First-principles data

Formula & Space group & Method & Result & experimental value \\
\hline
zirconium silicon sulfide (ZrSiS) & P4/nmm & r²SCAN & mass density 4.90 g/cc; energy above the convex hull of competing phases -101 meV/atom; E$_{coh}$ 5.79 eV atom⁻¹; DOS(E$_F$) 0.12 per eV per atom & density 4.91 g/cm³ (tetragonal, directly measured density) \\
sodium zirconate (Na$_2$ZrO$_3$) & C2/c & r2SCAN+rVV10 & volume 12.3 Å^3/atom & - \\
RbTaO3 & R3m & at 0 K, r2SCAN & maximum clamped Pockels coefficient r^S 46.82 pm/V; clamped n³r along the optimal direction 485.5 pm/V; maximum clamped n³r/ε (ε along the applied field) 10.79 pm/V & - \\
tin dichloride difluoride (SnCl$_2$F$_2$) & I4/mmm & HSE06 & calculated minimum direct band gap 3.75 eV & - \\